DFT results

Calculations on Cr3Fe3Sn2 [P-6m2] (+1% strain applied along the [0001] axis) with PBE yield a magnetization M of 0.90 μB per atom. Calculations on MnRu [Pm-3m] with WC yield a magnetization M of 1.52 μB per atom. In the lab, YMnO3 (hexagonal, P63cm) shows a saturation moment per atom of 0.04 μB (in a saturating field, average per Mn over oxygen-deficient strained film on Al2O3 with coexisting ferromagnetic and antiferromagnetic regions, SQUID magnetometry). With PBE, we obtain for YMnO3 [R3] (remark: not the ground state) a magnetization M of 0.20 μB per atom. Calculations on Mn2TiMoO7 [Cm] with PBE+U yield a magnetization M of 0.91 μB per atom. With r2SCAN, we obtain for FeCo2CSn [P4/mmm] a magnetization M of 0.65 μB per atom. With WC, we obtain for Fe2CoNi5 [Pmmm] a magnetization M of 1.30 μB per atom. With rSCAN, we obtain for Co3Pt2Ni3 [P-4m2] (+0.8% biaxial strain in the (001) plane) a magnetization M of 1.14 μB per atom. With r2SCAN, we obtain for CrRuCl6 [R3] a magnetization M of 0.25 μB per atom. Calculations on a sheet of NiPS3 with PBE+U (remark: not the ground state) yield a magnetization M of 0.40 μB per atom. Measurements on Fe3Ge (Pm-3m) find a saturation moment per atom of 1.65 μB (cubic L1_2 (ε1), 0 K). Calculations on Fe3Ge [Pm-3m] with LDA (VWN) yield a magnetization M of 1.54 μB per atom. With PBE+U, we obtain for Li5Mn3P4O16 [Pm] a magnetization M of 0.50 μB per atom. With PBE+U, we obtain for Ba2EuGd4O9 [R3] a magnetization M of 2.19 μB per atom. With BLYP, we obtain for Mn4Co4CN [P4/mmm] a magnetization M of 1.43 μB per atom. With PBEsol, we obtain for CaMnFeAs2 [I-4m2] a magnetization M of 0.50 μB per atom. With r²SCAN+rVV10, we obtain for BiVS4 [P-6m2] a magnetization M of 0.16 μB per atom. Calculations on VSnS4 [P-3m1] (-0.5% strain applied along the [1-100] axis) with PBE+D3(BJ) yield a magnetization M of 0.17 μB per atom.